DFT results

DFT (PBE) predicts that Al2ScInO6 [I-42m, tetragonal] (with the lattice vectors of YScAl2O6) has a conduction-band effective mass of 0.53 mₑ.
LAK gives AlGa4As5 [R3m, rhombohedral] a conduction-band effective mass of 0.07 mₑ.
DFT (PBE) predicts that AgSbSn2O6 [R3, rhombohedral] has a conduction-band effective mass of 0.40 mₑ.
PBE+U gives GeZr2O6 [C222] a conduction-band effective mass of 0.74 mₑ.
DFT-LDA gives paraelectric lithium metaniobate [R-3c, rhombohedral] a conduction-band effective mass of 0.57 mₑ.
vdW-DF-cx predicts that ZrHf2SiO8 [I-4m2, tetragonal] has a conduction-band effective mass of 0.58 mₑ.
DFT (PBE) predicts that AgScS2 [R3m, rhombohedral] has a conduction-band effective mass of 0.67 mₑ.
DFT-LDA predicts that Mg2Ge2N3Cl3 [R3, rhombohedral] (biaxially strained by +3.6% in the (10-10) plane) has a conduction-band effective mass of 0.33 mₑ.
DFT (PBEsol) gives In2GeSiO7 [Cm] (+2% biaxial strain in the (010) plane) a conduction-band effective mass of 0.29 mₑ.
DFT (PBEsol) predicts that cubic ScPb2TaO6 [Fm-3m] has a conduction-band effective mass of 0.27 mₑ.
DFT (PBE) predicts that CuLiO [Cmme, orthorhombic] has a conduction-band effective mass of 0.54 mₑ.
DFT (PBE) predicts that MoWS4 [P-6m2, hexagonal] (biaxially strained by +0.5% in the (0001) plane) has a conduction-band effective mass of 0.58 mₑ.
PW91 gives potassium chlorostannate (K2SnCl6) [Fm-3m, cubic] (-1.2% uniaxial deformation along [110]) a conduction-band effective mass of 0.52 mₑ.
DFT-LDA gives ScGe2SbTe5 [P3m1, trigonal] (+1.5% [11-20]/[0001] shear strain) a conduction-band effective mass of 0.38 mₑ.
WC gives AlInO3 [C2/m, monoclinic] a conduction-band effective mass of 0.28 mₑ.
DFT (r2SCAN) gives Nb2VTaO10 [Cm, monoclinic] (pressurized to 2.5 GPa) (remark: doubtful: the cells may differ in a second way, such as a distortion that only some of them made, so their differences needn't come from the stated change) a conduction-band effective mass of 0.72 mₑ.